hexagonal CrSi2(0001) surface, 10.6 Å film | PBE (remark: doubtful) | work function 4.2 eV; vs expt.: CrSi2 (P6222): work function 3.9 eV (approximate mid-value of reported values)
Sr2AgO4 (I4/mmm), (001) surface, 18.7 Å film | PBE | work function 4.1 eV
orthorhombic PtNiGeSi(100) surface (Pmn21), 10.7 Å film | PBEsol | work function 4.8 eV
monoclinic ZrTiSe4 (P2/m), isolated sheet, 1 layer | PBE+D3(BJ) (remark: doubtful) | work function 5.3 eV
L10 CoPt (P4/mmm), (110) surface, 3.8 Å film | PBE | work function 5.1 eV
HfZrN2 (P-6m2), (11-20) surface, 9.5 Å film | PBE | work function 3.8 eV
PdNb2Se5S, isolated sheet | PBEsol (remark: doubtful) | work function 5.3 eV
cubic NiSi2(111) surface (Fm-3m), 12.4 Å film | PBE | work function 4.6 eV; vs expt.: NiSi2 (Fm-3m): work function 5.03 eV
orthorhombic TiGeSi(110) surface (Fdd2), 10.6 Å film | LDA | work function 4.5 eV
monoclinic Sb4SeTe5(010) surface (C2/m), 6.3 Å film | PBEsol | work function 4.8 eV
AgCuSn, (001)-cut slab, about 13 Å thick, with In for the outermost Sn | PBEsol | work function 4.4 eV
orthorhombic Hf2Ti2NbN5(010) surface (Imm2), 4.4 Å film | PBEsol | work function 2.8 eV
delafossite PtCoO2(11-20) surface, 7.0 Å film | PBEsol | work function 4.6 eV
awaruite (Ni3Fe), (111) facet, 4.1 Å film | LDA | work function 5.0 eV
orthorhombic W3GeSi5(010) surface (Fmm2), 20.7 Å film | PBE | work function 4.3 eV
orthorhombic FeNiB2(100) surface (Pmn21), 7.7 Å film | r2SCAN (remark: doubtful) | work function 5.1 eV